interstitial H atom in the vicinity of the a-HfO2/a-InGaZn4O7 interface, depth of 5.8 Å in amorphous HfO2 from interface 2, 1 O neighbor(s) in charge state +1, 2 Hf neighbor(s) in charge state -1 by HSE06 (remark: one site in one model; a metastable level; this method missed its lab check; includes rebonding) => vertical level above valence band of amorphous InGaZn4O7 (charge -1 to 0) 0.26 eV, relaxation energy after the vertical transition (charge -1 to 0) 1.79 eV, mass-weighted displacement ΔQ between the charge states (0/-1) 20.6 amu^½ Å